Computed values

[LDA] (110)-oriented cubic Ge2Ir surface (Fm-3m), 16.7 Å thin film: theoretical band gap = 0.0 eV
[HSE06] monoclinic Mo3W (P2/m): density of states within about 0.4 eV of the Fermi level = 0.443 states/eV per atom